Computed values

DFT (PBEsol) gives the (110) surface of MnFe8 intermetallic (space group I4/mmm) (t_film = 11.8 Å) a surface energy σ of 2.95 J/m2.
DFT (r2SCAN) gives a 2D sheet of S2SnTe2Zr a mean nearest-neighbor separation of 2.693 Å, a distance between the outermost atomic planes of 3.795 Å, a lattice parameter a of 3.793 Å, a unit-cell edge length b of 6.774 Å, an average distance from Te to its 3 nearest neighbors of 2.924 Å and an average distance from S to its 3 nearest neighbors of 2.606 Å.